Simulation summary

compound; system; theory; remark; result
bare Al(111); ordered monolayer of the alcohol C18H38O (R-OH → RO* + ½ H2, R = octadecyl), 3.63 molecules per nm², 1 per cell; rev-vdW-DF2; not checked against measurements; work function of the uncoated surface 4.27 eV
near-interface O vacancy in HfO2/GaN(0001); 3.5 Å inside the a-HfO2 layer, measured from interface 2 with the N-face (000-1) of GaN, site bonded to 4 Hf atoms; DFT-HSE06; one site in one model; "net spin moment (charge state 0) 0.00 μB; shortest distance across the vacancy, Hf-Hf (charge state 0) 3.03 Å"